{"compound": "underdense amorphous InGaZnO4 of density 5.53 g/cm³", "system": "Ga atom (neighbours O at 1.90, 1.93, 1.93 and 1.98 Å; H at 1.68 Å; nearest metal Zn at 3.03 Å; 1.68 Å from the defect) at an O vacancy holding one H (charge -1; as H on metal; the missing O was bonded to 2 In and 1 Ga; nearest metals In at 1.4 Å, In at 2.1 Å, Ga at 2.7 Å, Ga at 3.2 Å and Zn at 3.2 Å)", "method": "HSE06 ΔSCF on r2SCAN geometries", "remark": "not checked against measurements; a learned potential made the glass; it may ionize in a larger cell; metals trap two of the electrons, and in HSE06 such forms are almost never as stable as charge +1; without the cell's charged background, about 0.2 eV higher per unit of positive charge", "core-level Ga 2p binding-energy shift (relative to its element's mean in the defect-free film) [eV]": -0.47}